Within r²SCAN, substitutional titanium on the indium site (4-fold site) in orthorhombic Ba₂In₂O₅ (1 in 8) is found to have a substitution energy E_sub of -4.36 eV. Fe substituting for Cu (site 2 of 2) in Ni2Ag2Cu2Al9 in P3m1 (1 in 6) was studied in r²SCAN, where its substitution energy E_sub equals -0.27 eV. Within PBEsol, substitutional sulfur on the nitrogen site (next to 4 In) in In₂AlNP₂ in P1 (1 in 4) is found to have a substitution energy E_sub of -1.49 eV. Substitutional bismuth on the cadmium site in CdZn₄O₅ in I4̄m2 (1 in 5) was studied in PBEsol, where its substitution energy E_sub equals 0.86 eV. Within r²SCAN+rVV10+SOC, substitutional tungsten on the zirconium site in HfZrNi₂Ge₄ in P4mm (1 in 4) is found to have a substitution energy E_sub of 2.86 eV. Within MACE-MPA-0 (machine-learned potential), substitutional aluminum on the germanium site (next to 2 Ni, 2 Pt and 6 Ti) in Ti₃Pt₂NiGe₃ in Imm2 (1 in 12) is found to have a substitution energy E_sub of 0.14 eV. Within r²SCAN, substitutional nickel on the lithium site (site 2 of 2) in Cs₂Li₃GaO₄ in Ibam (1 in 12) is found to have a substitution energy E_sub of 3.45 eV. Within PBEsol, Zn substituting for Ga in NbAgGa2 in P4/mmm (1 in 16) is found to have a substitution energy E_sub of 0.16 eV. Within r²SCAN+D3(BJ)+SOC, substitutional niobium on the selenium site (site 1 of 3) in HfSe₃ in P2₁/m (1 in 24) (remark: doubtful: it includes the strain energy of another functional's geometry) is found to have a substitution energy E_sub of -0.16 eV. Within PET-OMAD-S (machine-learned potential), substitutional tungsten on the hafnium site in HfTa₅C₆ in P3̄m1 (1 in 4) is found to have a substitution energy E_sub of 2.69 eV. Substitutional antimony on the germanium site in TaGe₂ in P3₂12 (1 in 18) was studied in PBEsol, where its substitution energy E_sub equals 1.00 eV. Substitutional sulfur on the arsenic site (site 4 of 4) in GaAl₄PAs₄ in P1 (1 in 12) was studied in r²SCAN (remark: doubtful), where its substitution energy E_sub equals 0.34 eV.